Simulation summary

DFT (PBE) gives tetragonal Rb2Mg2SbBi in P4mm (-2% uniaxial strain parallel to [001]) an E_strain of 1.031 meV atom⁻¹ and an applied uniaxial stress (σ > 0 for tension) of -0.459 GPa.
DFT (PBE) gives monoclinic GaFe3Mo3Ge in Pm (at the lattice parameters of Mo3Fe3SnGe) a mean NN distance of 2.622 Å and a Ga-site bond length averaged over the 12 nearest neighbours of 2.772 Å.
DFT (PBEsol) gives zinc-blende CdTe in F-43m (+1% uniaxial strain along [111]) an E_strain of 0.499 meV atom⁻¹ and an applied uniaxial stress (σ > 0 for tension) of 0.520 GPa.
When MgSiN2 (Pna21) is measured, the band gap is 5.6 eV (X-ray emission and absorption). PBE0@PBE predicts that chalcopyrite MgSiN2 in I-42d has a computed band gap of 5.44 eV.
DFT (PBE) predicts that cubic Re2Cr3B in P4_132 has a lattice parameter along the a axis of 6.613 Å.
DFT (r2SCAN) gives a 2D form of GaSbTe3 a density of states within about 0.2 eV of the Fermi energy of 0.381 states/eV per atom.
PET-MAD-S 1.6 (machine-learned potential) gives rhombohedral SnGe2Si7 in R3m an incompressibility of 76 GPa.
PET-OMat-S (machine-learned potential) predicts that orthorhombic InGa2P2As in Imm2 has a volume of 23.5 A^3/atom.
DFT (PBEsol) predicts that trigonal AsCuS2 in P3m1 has a volume of 17.7 A^3/atom.
PET-MAD-S 1.6 (machine-learned potential) predicts that K2Cd3Ga3 in R3m has a formation enthalpy of 0.10 eV/atom.
DFT (PBEsol) gives TiNbCSi in R3m a formation enthalpy of -0.66 eV/atom.
PET-MAD-S 1.6 (machine-learned potential) predicts that Mg10TlIn in C2 has a volume of 22.7 A^3/atom.
DFT (PBE) gives tetragonal NiFe2 in I4/mmm (-1.6% (001) biaxial strain) an out-of-plane strain normal to (001) of 1.446 %.
DFT (PBE) gives Ga6Al2NP7 in Pm (+1.6% biaxial strain in the (100) plane) a distance from phosphorus to the furthest atom in its first coordination sphere of 2.467 Å and an out-of-plane strain normal to (100) of -0.921 %.
DFT (PBEsol) predicts that rhombohedral B4AlNAs4 in R3m has a Debye characteristic temperature from elastic data of 679.2 K.
DFT-LDA predicts that trigonal Ge2InGaTe5 in P3m1 (-2% (0001) biaxial strain) has a computed band gap of 0.00 eV.
DFT (PBE) gives rhombohedral AlYO3 in R32 an electron band mass of 0.48 m_e.
PBE+D3(BJ) gives FeOCl-type TiNBr (-0.75% (001) biaxial strain) an E_strain of 1.545 meV atom⁻¹ and an average in-plane stress (σxx + σyy)/2 (tensile > 0) of -1.765 GPa.
SevenNet-0 (machine-learned potential) predicts that cubic NiPtSi in F-43m (-1.5% (110) biaxial strain) has an E_strain of 3.327 meV atom⁻¹ and an average in-plane stress (σxx + σyy)/2 (tensile > 0) of -2.655 GPa.
DFT (r2SCAN) predicts that orthorhombic WTiO5 in Pmc2_1 has a computed band gap of 2.59 eV.
DFT (PBEsol) gives trigonal ZnMgO2 in P3m1 (-1.5% uniaxial strain parallel to [11-20]) a lattice parameter along the a axis of 3.270 Å, a cell parameter along the c axis of 5.156 Å, a theoretical density of 4.278 g/cm^3, a mean NN distance of 1.970 Å, a shortest Zn nearest-neighbour distance of 1.978 Å and a distance from zinc to the furthest atom in its first coordination sphere of 1.980 Å.
DFT (PBE) gives CdZnTe2 in P-4m2 a volume of 32.7 A^3/atom.
HSE03 predicts that cubic Na3SbSe4 has a computed band gap of 1.63 eV.
DFT (PBEsol) predicts that orthorhombic SnZn2Se2Te in Imm2 has a density of states within about 0.2 eV of the Fermi energy of 0.271 states/eV per atom.